theta-Al₂O₃ (space group C2/m, No. 12), N–vacancy complex (N_O–V_Al), charge 0, spin 1, on the Al site with 4 O at a mean 1.77 Å and the O site with 3 Al at a mean 1.83 Å, about Cs symmetry, nucleus: O with 4 Al at 1.84 to 1.99 Å, 2.55 Å from the atom with the most spin, mean of 2 alike
functional: r²SCAN on HSE06 geometries
CQ(¹⁷O): -0.94 MHz
local spin population from Voronoi analysis: 0.021 electrons

monoclinic HfO₂ (space group P2₁/c, No. 14), Lu–Nb complex (Lu_Hf–Nb_Hf), charge +1, spin 1/2, about C1 symmetry, nucleus: O with 3 Hf at 2.06 to 2.16 Å, 2.65 Å from the atom with the most spin
functional: HSE06
remark: the sign means little, as η is near 1
CQ(¹⁷O): 1.05 MHz
η_EFG: 0.99